| compound | space group | case | theory | median phonon mean free path for heat conduction [nm] | median v_g (heat carriers) [km s⁻¹] | τ_median of heat-conducting phonons [ps] |
|---|---|---|---|---|---|---|
| olivine-type SnCa₂S₄ | - | calculated at 600 K | r2SCAN+rVV10 | 28 | 2.2 | 10 |
| tetragonal GaIn₂As₃ | I4̄m2 | calculated at 300 K | r2SCAN+rVV10 | 230 | 2.2 | 93 |
| BiMgIO6 | P312 | at 600 K | r2SCAN | 9.4 | 2.4 | 3.8 |
| rhombohedral NiTe₆O₁₃ | R3̄ | calculated at 600 K | r2SCAN+U | 15 | 2.3 | 5.8 |
| K2SrNb6Cl18 | R-3 | at 300 K | r2SCAN | 23 | 1.9 | 11 |
| Zn3CoAl8O16 | P-4m2 | at 600 K | r2SCAN+U | 39 | 4.6 | 7.8 |
| rhombohedral BiGa₃B₄O₁₂ | R32 | calculated at 600 K | r2SCAN | 7.3 | 2.5 | 3.6 |
| Zr3N4 | Pnma | at 600 K | r2SCAN | 4.3 | 2.9 | 1.6 |
| monoclinic TaCuO₃ | C2/m | calculated at 600 K | r2SCAN | 16 | 2.2 | 7.2 |
| cubic Cr₂ZnSe₂S₂ | F4̄3m | calculated at 300 K | r2SCAN | 230 | 2.8 | 60 |
| Ga4SnO7 | Pmn21 | at 300 K | r2SCAN | 44 | 2.2 | 18 |
| orthorhombic CuY₂RbS₄ | Cmcm | calculated at 300 K | r2SCAN | 38 | 2.5 | 14 |